| Crystal | Symmetry | Method | Theoretical E_gap [eV] |
|---|---|---|---|
| SnSi2 | Fddd | r²SCAN | 0.23 |